Within LDA, HgSnS (Cmcm) (at a pressure of 1.5 GPa) is found to have a density of states within about 0.2 eV of the Fermi energy of 0.141 states/eV per atom. Within LDA, Fe<sub>2</sub>WCSn (P4/mmm) is found to have a density of states within about 0.2 eV of the Fermi energy of 0.699 states/eV per atom, a spin polarization near E<sub>F</sub> of -47.79 % and a maximum spin magnetic moment on a single atom of 1.819 μ_B. Ca<sub>4</sub>MgIn<sub>3</sub> (R-3m) was studied in r²SCAN, where its density of states within about 0.2 eV of the Fermi energy equals 0.439 states/eV per atom, its Voigt–Reuss–Hill shear modulus equals 22.78 GPa, its isotropic Young's modulus in the Voigt–Reuss–Hill (VRH) scheme equals 56.23 GPa, its elastic stiffness constant C<sub>11</sub> equals 77.58 GPa, its elastic stiffness constant C<sub>12</sub> equals 19.36 GPa and its elastic stiffness constant C<sub>13</sub> equals 8.84 GPa. ordered Mg<sub>0.25</sub>Cd<sub>0.75</sub>Se (C2/m) (+3% axial strain in the [100] direction) was studied in GGA-PBEsol, where its density of states within about 0.2 eV of the Fermi energy equals 0.144 states/eV per atom, its ΔE vs. the undeformed cell equals 4.743 meV per atom and its longitudinal stress in uniaxial tension (+) or compression (−) equals 2.427 GPa. Au2CuSn4 (R-3m) was studied in WC, where its density of states within about 0.2 eV of the Fermi energy equals 0.407 states/eV per atom. LaAu<sub>2</sub>Si<sub>2</sub> (P4/nmm) (cell parameters taken from UAu<sub>2</sub>Si<sub>2</sub>) was studied in PBEsol+SOC, where its density of states within about 0.2 eV of the Fermi energy equals 0.284 states/eV per atom. Fe6PtPd (Fm-3m) (+1.5% uniaxial strain along [001]) was studied in LDA, where its density of states within about 0.2 eV of the Fermi energy equals 1.545 states/eV per atom, its spin polarization near E<sub>F</sub> equals -10.46 % and its maximum spin magnetic moment on a single atom equals 2.456 μ_B. Within GGA-PBEsol, In<sub>4</sub>Sn<sub>3</sub> (R-3m) is found to have a density of states within about 0.2 eV of the Fermi energy of 0.545 states/eV per atom. ZrAgZn (P-62m) was studied in LDA, where its density of states within about 0.2 eV of the Fermi energy equals 0.795 states/eV per atom. Zr2Co2Sn (P4/mbm) (+3% uniaxial strain along [001]) was studied in TPSS, where its density of states within about 0.2 eV of the Fermi energy equals 0.892 states/eV per atom. Ir<sub>7</sub>Al<sub>3</sub> (C2/m) (-2% isotropic strain within the (010) plane) was studied in MS-PBEl, where its density of states within about 0.2 eV of the Fermi energy equals 0.458 states/eV per atom. Within HSE06, Ru<sub>2</sub>RhAl<sub>3</sub> (P4/mmm) is found to have a density of states within about 0.2 eV of the Fermi energy of 0.308 states/eV per atom.